Calculated properties

At the detailed balance with unit sticking on RPBE//rev-vdW-DF2 level, AlHI2 adsorbed on the Al/Rh termination of RhAl(110) (remark: the same calculation in rev-vdW-DF2 missed its lab check on binding energies; a bond is so stretched that an adsorbate may be little more than its pieces; some starts fell apart, so it may be short-lived) shows a log10(k_des/s⁻¹) at 200 °C of -1.7, a log10(k_des/s⁻¹) at 300 °C of 1.5 and a log10(k_des/s⁻¹) at 400 °C of 3.7.

According to detailed balance with unit sticking on r2SCAN+rVV10//rev-vdW-DF2, cyclo[CH2CH2CH2CHCH] adsorbed on Si-terminated C54-TiSi2(111) (remark: the same calculation in rev-vdW-DF2 missed its lab check on binding energies) has a log10(k_des/s⁻¹) at 200 °C of 9.3, a log10(k_des/s⁻¹) at 300 °C of 10.8 and a log10(k_des/s⁻¹) at 400 °C of 11.8.

At the detailed balance with unit sticking on r2SCAN+rVV10//rev-vdW-DF2 level, the CH2CCHCCH adsorbate on Mo(110) (remark: the same calculation in rev-vdW-DF2 missed its lab check on binding energies) shows a log10(k_des/s⁻¹) at 200 °C of -49.4, a log10(k_des/s⁻¹) at 300 °C of -37.3 and a log10(k_des/s⁻¹) at 400 °C of -28.8.

According to detailed balance with unit sticking on rev-vdW-DF2, Al(CH3CH(CH2)CH3)2(CH2CHCH2) adsorbed on Al/Ni-terminated NiAl(110) (remark: this method missed its lab check on binding energies; some starts fell apart, so it may be short-lived) has a log10(k_des/s⁻¹) at 200 °C of 2.4, a log10(k_des/s⁻¹) at 300 °C of 5.3 and a log10(k_des/s⁻¹) at 400 °C of 7.3.

According to detailed balance with unit sticking on optB88-vdW//rev-vdW-DF2, AlBrCl2 adsorbed on Al-terminated γ-TiAl(110) (remark: the same calculation in rev-vdW-DF2 missed its lab check on binding energies) has a log10(k_des/s⁻¹) at 200 °C of -3.9, a log10(k_des/s⁻¹) at 300 °C of -0.3 and a log10(k_des/s⁻¹) at 400 °C of 2.2.

According to detailed balance with unit sticking on r2SCAN+rVV10//rev-vdW-DF2, Si(CH3)3(OC(CH3)(CHC(CH3)(O)))(ads) on Ir(111) (remark: the same calculation in rev-vdW-DF2 missed its lab check on binding energies) has a log10(k_des/s⁻¹) at 200 °C of -8.1, a log10(k_des/s⁻¹) at 300 °C of -3.0 and a log10(k_des/s⁻¹) at 400 °C of 0.5.

At the detailed balance with unit sticking on optB88-vdW//rev-vdW-DF2 level, the (CH3)2NNH2 adsorbate on Cu(111) (remark: the same calculation in rev-vdW-DF2 missed its lab check on binding energies) shows a log10(k_des/s⁻¹) at 200 °C of 8.0, a log10(k_des/s⁻¹) at 300 °C of 9.6 and a log10(k_des/s⁻¹) at 400 °C of 10.7.

According to detailed balance with unit sticking on optB88-vdW//rev-vdW-DF2, the CH2CHCHCO adsorbate on Ru(0001) (remark: the same calculation in rev-vdW-DF2 missed its lab check on binding energies) has a log10(k_des/s⁻¹) at 200 °C of -14.1, a log10(k_des/s⁻¹) at 300 °C of -8.3 and a log10(k_des/s⁻¹) at 400 °C of -4.2.